DFT results

## alpha-quartz SiO2, Zr_Si–O_i complex, total magnetic moment 2 μB for q = +2 and 1 μB for q = +1
HISS results
remark: it has rearranged away from the named sites; one vibration describes it poorly; such values missed their lab check
effective phonon energy (charge +2, along the +2/+1 configuration coordinate): 28 meV
Huang Rhys factor (charge +1, from the geometry of charge +2): 56
effective phonon energy (charge +1, along the +2/+1 configuration coordinate): 34 meV

## monoclinic HfO2 (P21/c), Sn on Hf's site next to interstitial O, charge -1, spin 1/2, about C1 symmetry, nucleus: O with 3 Hf at 2.04 to 2.10 Å, 4.45 Å from the atom with the most spin
r2SCAN on HSE06 geometries results
remark: this charge is never the stable one; in a test radical the isotropic part was over 25% off the all-electron value
isotropic ¹⁷O hyperfine coupling a: -6.37 MHz
axial ¹⁷O hyperfine coupling b (A∥ = a + 2b): -3.68 MHz